SrO (No. 225), mode I cleavage on (211), strontium and oxygen in the top layer of each fracture surface, split between planes spaced 1.05 Å apart; DFT (r2SCAN); rigid separation energy (at a rigid opening of 0.15 Å): 0.070 J/m²; rigid separation energy (at a rigid opening of 0.3 Å): 0.251 J/m²; rigid separation energy (at a rigid opening of 0.45 Å): 0.510 J/m²; rigid separation energy (at a rigid opening of 0.6 Å): 0.817 J/m²; rigid separation energy (at a rigid opening of 0.8 Å): 1.266 J/m²; rigid separation energy (at a rigid opening of 0.87 Å): 1.427 J/m²
CoSi2 (No. 225), (111) cleavage with C occupying interstitial sites on the fracture plane, fluorite lattice, C sheet at 2.05 per nm² = 1 per 4 2D primitive cells, neutral cell, interplanar spacing at the cut 1.53 Å, Si termination on both cleaved faces; DFT (r2SCAN); rigid separation energy (at a rigid opening of 0.25 Å): 0.381 J/m²; rigid separation energy (at a rigid opening of 0.45 Å): 0.944 J/m²; rigid separation energy (at a rigid opening of 0.65 Å): 1.516 J/m²; rigid separation energy (at a rigid opening of 0.9 Å): 2.124 J/m²; rigid separation energy (at a rigid opening of 1.4 Å): 2.845 J/m²; rigid separation energy (at a rigid opening of 2.2 Å): 3.159 J/m²